Simulation summary

At the DFT-HSE06 level, the La_Zr–La_Zr complex in monoclinic zirconia [#14] (charge -1, spin 1/2, about C1 symmetry, nucleus: O with 3 Zr at 2.06 to 2.15 Å, 2.56 Å from the atom with the most spin) (remark: this charge is never the stable one; the sign means little, as η is near 1) shows a ¹⁷O CQ of 1.04 MHz and an electric field gradient asymmetry parameter of 0.96. At the rev-vdW-DF2 with HSE06 band edges level, the Ni_Al defect in cubic ordered In₀.₂₅Al₀.₇₅P [#215] (an ordered alloy, with the pure elements as reservoirs) (remark: not checked against measurements) shows a formation energy with the Fermi level at midgap of 2.34 eV and a lowest-formation-energy charge state at midgap of -1 e. At the DFT-PBEsol level, 3-atom cobalt cluster on the (111) surface of silicon, each top Si atom capped by one H (lowest form found, including any reaction with the surface) (remark: the same calculation in r2SCAN+rVV10 missed its lab check; an atom lies within the surface; the lowest form lies wholly beneath the top layer; it reacts with the surface, and a lower structure may well be missing) shows a −E_form per atom of the adsorbed cluster, relative to isolated adatoms (positive = stable) of 0.46 eV and an energy per atom relative to the bulk metal of 0.73 eV. According to rev-vdW-DF2, the reaction SiI3* → SiI2* + I* on Co/Si-terminated CoSi2(110) (remark: this method missed its lab check; no saddle, as the path falls straight to the products) has a barrier along the proposed path, relative to the adsorbed reactant of 0.07 eV. According to PBEsol on HSE06 geometries, the Ge_Hf defect in zircon-type hafnium silicate (charge +1, spin 1/2, about C1 symmetry, nucleus: O with 1 Si at 1.68 Å, 1 Ge at 1.93 Å and 1 Hf at 2.37 Å, 2.62 Å from the atom with the most spin) has a ¹⁷O A_iso of -4.40 MHz, an anisotropic ¹⁷O hyperfine coupling constant b (A∥ = a + 2b) of -3.56 MHz and an integrated spin magnetization in the atom's Voronoi volume of 0.021 electrons. At the DFT-r2SCAN level, boron trapped by the aluminum vacancy in tetragonal niobium trialuminide [#139] (the lowest of the inequivalent Al sites, B next to 4 Nb and 8 Al) shows a Bader charge on B of -0.98 e and a Bader atomic volume of boron of 14.3 Å³. At the r2SCAN with HSE06 band edges level, the Oᵢ defect in zinc-blende ZnS (remark: a lower state may be missing) shows a q_max (stable charge states) of 1 e and a minimum stable charge state of -2 e. According to rev-vdW-DF2, NH₃* + F* → NH₂* + HF* on Al-terminated Ni₂Al₃(101̄1) (remark: this method missed its lab check; a lower minimum lies just before the saddle) has an E_act vs. separately adsorbed reactants of 1.49 eV. At the PBEsol on r2SCAN+rVV10 geometries level, t-PbZr₀.₅Ti₀.₅O₃(001) (space group P4mm) between TiC(001) electrodes in short circuit (17 cation planes thick, ending in PbO, ordered alloy, rock-salt TiC strained to fit the film, abrupt single-domain model) (remark: the same calculation in HSE06 missed its lab check; the electrode is strained by up to 7.7%; a band edge is near the Fermi level in r2SCAN+rVV10, so carriers may spill into the film) shows an electron Schottky barrier height with polarization pointing away from the interface of 1.30 eV, an n-type Schottky barrier with polarisation pointing towards the interface of -0.01 eV, a hole injection barrier at the electrode from which the polarization points away of 1.11 eV and a Schottky barrier for holes ΦBp (P toward the contact) of 2.43 eV. At the B3LYP-D4/C-PCM level, the first intermediate in the aqueous cleavage of the Hf-N bond of Hf(OH)3-NHHf(OH)3 (a cluster model of the oxidised surface of a nitride of Hf) by HF2⁻ (3 further explicit waters, etchant at 1 mol/L, a path on which the metal first binds the new group; at this point: with the bond whole and a new group other than water on the metal) shows a r(Hf–N_leaving) of 2.268 Å, a Hf–F distance to the incoming group of 2.031 Å and an angle between the newly bound group and the leaving group at the reaction center of 168 degrees. According to LAK on r2SCAN geometries, an O atom (bonded to 1 In and 2 Zn; 2.87 Å from the defect) at interstitial H (charge +1; as a hydroxyl; nearest metals Zn at 2.3 Å, Ga at 2.5 Å, Zn at 2.5 Å, In at 2.7 Å and Ga at 2.9 Å) in amorphous In-Ga-Zn oxide (In:Ga:Zn = 2:1:2) (remark: such values missed their lab check; a learned potential made the glass) has an electric quadrupole coupling constant C_Q of the O-17 nucleus of 5.50 MHz. At the harmonic transition-state theory on RPBE//rev-vdW-DF2 level, the reaction Al(CH3)2(Cp)* → Al(CH3)2* + (Cp)* on Al-terminated NiAl(100) (remark: an adsorbate's ring lies on the surface, and has nearly left its metal; no saddle was found on the path) shows a log10 kf(200 °C) in s⁻¹ of 13.0, a log10 kf(300 °C) in s⁻¹ of 13.1 and a log10 kf(400 °C) in s⁻¹ of 13.1. At the DD-r2SCAN level, the N_C–Al_C complex in cubic diamond (carbon) (in its lowest form at each charge) shows a lowest eigenvalue of the elastic dipole tensor in charge state -1, with the Fermi level at the VBM (positive for lattice expansion) of 23.4 eV, an intermediate principal value of the elastic dipole tensor (positive = expansive) for charge state -1, Fermi level at the VBM of 27.2 eV and a P1 in the -1 charge state for EF = Ev (elastic dipole principal values ordered P1 ≥ P2 ≥ P3, positive for dilatation of the crystal) of 49.7 eV. According to LAK on r2SCAN geometries, an O atom (bonded to 2 Ga and 1 Zn; 3.48 Å from the defect) at interstitial H (charge +1; as a hydroxyl; nearest metals Ga at 2.5 Å, In at 2.6 Å, Zn at 2.7 Å, In at 2.8 Å and Ga at 2.8 Å) in amorphous In-Ga-Zn oxide (In:Ga:Zn = 2:3:1) (remark: such values missed their lab check; a learned potential made the glass) has an electric quadrupole coupling constant C_Q of the O-17 nucleus of 5.28 MHz. According to DFT-r2SCAN, diffusion of the interstitial H along the Σ5 (310)[001] symmetric tilt grain boundary in fluorite NiSi2 (remark: not checked against measurements) has a diffusion barrier along [001] of 0.74 eV, a diffusion barrier along [13̄0] of 0.71 eV, an excess migration barrier over bulk for the easiest direction of 0.44 eV and a migration barrier in the easiest direction minus the bulk's, plus the segregation energy of -0.82 eV. According to harmonic transition-state theory on optB88-vdW//rev-vdW-DF2, CH₃OH* + F* -> CH₃O* + HF* on Pt (111) (remark: the same calculation in rev-vdW-DF2 missed its lab check on barriers) has a 300 °C reverse rate constant per site at unit coverages, log10(k/s⁻¹) of 11.9.